Calculations on tetragonal TiAl2SrO6 in P4/mmm with MACE-MPA-0 (machine-learned potential) yield a cell volume per atom of 10.1 Å³ per atom.
With DFT (PBEsol), we obtain for monoclinic ordered TiSi0.5Ge0.5 in P2/m a cell volume per atom of 14.8 Å³ per atom.